Calculated properties

* Zn4Te3Se [I-42m, tetragonal]: AFQMC on cohesion (with the RPA's size correction) E_coh (AFQMC) 2.56 eV atom⁻¹, proportion of the cohesion energy arising from correlation effects 44 %
* Ag3HSe2O8 [P-1, triclinic]: AFQMC on cohesion (with the RPA's size correction) E_coh (AFQMC) 3.33 eV atom⁻¹, proportion of the cohesion energy arising from correlation effects 60 %
* AgAlTe2 [I-42d, tetragonal]: AFQMC on cohesion (with the RPA's size correction) E_coh (AFQMC) 3.26 eV atom⁻¹, proportion of the cohesion energy arising from correlation effects 45 %
* SeBr2 [P4_2/mnm, tetragonal]: AFQMC on cohesion (with the RPA's size correction) E_coh (AFQMC) 1.74 eV atom⁻¹, proportion of the cohesion energy arising from correlation effects 94 %
* MgZrO3 [R3c]: AFQMC on cohesion (with the RPA's size correction) E_coh (AFQMC) 6.62 eV atom⁻¹, proportion of the cohesion energy arising from correlation effects 31 %
* BeCN2 [P2_1/c, monoclinic]: AFQMC on cohesion (with the RPA's size correction) E_coh (AFQMC) 5.76 eV atom⁻¹, proportion of the cohesion energy arising from correlation effects 36 %
* SrY2S4 [C2/m, monoclinic]: AFQMC on cohesion (with the RPA's size correction) E_coh (AFQMC) 5.66 eV atom⁻¹, proportion of the cohesion energy arising from correlation effects 26 %
* RbSbO3 [R-3, rhombohedral]: AFQMC on cohesion (with the RPA's size correction) E_coh (AFQMC) 4.09 eV atom⁻¹, proportion of the cohesion energy arising from correlation effects 52 %
* tetragonal YNbO4 [I4_1/a, tetragonal]: AFQMC on cohesion (with the RPA's size correction) E_coh (AFQMC) 7.20 eV atom⁻¹, proportion of the cohesion energy arising from correlation effects 36 %
* K4CdAsP [R3m, rhombohedral]: AFQMC on cohesion (with the RPA's size correction) E_coh (AFQMC) 2.02 eV atom⁻¹, proportion of the cohesion energy arising from correlation effects 53 %
* MgMoO4 [F-43m, cubic]: AFQMC on cohesion (with the RPA's size correction) E_coh (AFQMC) 5.47 eV atom⁻¹, proportion of the cohesion energy arising from correlation effects 48 %
* K2NiF4-type Ba2ZrO4: AFQMC on cohesion (with the RPA's size correction) E_coh (AFQMC) 6.37 eV atom⁻¹, proportion of the cohesion energy arising from correlation effects 34 %
* Sc2O3 [R-3c, rhombohedral]: AFQMC on cohesion (with the RPA's size correction) E_coh (AFQMC) 7.08 eV atom⁻¹, proportion of the cohesion energy arising from correlation effects 30 %; vs observed: Sc2O3 (Ia-3): cohesive energy = 7.07 eV per atom (heats of formation)
* Zn2Be3O3Te2 [P321]: AFQMC on cohesion (with the RPA's size correction) E_coh (AFQMC) 4.48 eV atom⁻¹, proportion of the cohesion energy arising from correlation effects 26 %
* YAl(BO3)2 [R-3, rhombohedral]: AFQMC on cohesion (with the RPA's size correction) E_coh (AFQMC) 6.87 eV atom⁻¹, proportion of the cohesion energy arising from correlation effects 27 %
* KLiO2 [Cmme]: AFQMC on cohesion (with the RPA's size correction) E_coh (AFQMC) 3.38 eV atom⁻¹, proportion of the cohesion energy arising from correlation effects 51 %
* BaMgAsF [P4/nmm, tetragonal]: AFQMC on cohesion (with the RPA's size correction) E_coh (AFQMC) 4.08 eV atom⁻¹, proportion of the cohesion energy arising from correlation effects 32 %
* Ba2SrWO6 [Fm-3m, cubic]: AFQMC on cohesion (with the RPA's size correction) E_coh (AFQMC) 6.05 eV atom⁻¹, proportion of the cohesion energy arising from correlation effects 41 %
* rock-salt BaS [Fm-3m]: AFQMC on cohesion (with the RPA's size correction) E_coh (AFQMC) 4.90 eV atom⁻¹, proportion of the cohesion energy arising from correlation effects 28 %; vs observed: cohesive energy = 226 kcal/mol, or 4.9 eV per atom (298 K)
* GaAsSe [Pm, monoclinic]: AFQMC on cohesion (with the RPA's size correction) E_coh (AFQMC) 3.28 eV atom⁻¹, proportion of the cohesion energy arising from correlation effects 52 %
* Ag2CuAsS4 [I-42m]: AFQMC on cohesion (with the RPA's size correction) E_coh (AFQMC) 3.22 eV atom⁻¹, proportion of the cohesion energy arising from correlation effects 58 %
* MgMo2O7 [R-3, rhombohedral]: AFQMC on cohesion (with the RPA's size correction) E_coh (AFQMC) 5.55 eV atom⁻¹, proportion of the cohesion energy arising from correlation effects 53 %
* spinel Zr3N4: AFQMC on cohesion (with the RPA's size correction) E_coh (AFQMC) 7.15 eV atom⁻¹, proportion of the cohesion energy arising from correlation effects 39 %
* chalcopyrite CuBS2: AFQMC on cohesion (with the RPA's size correction) E_coh (AFQMC) 4.43 eV atom⁻¹, proportion of the cohesion energy arising from correlation effects 44 %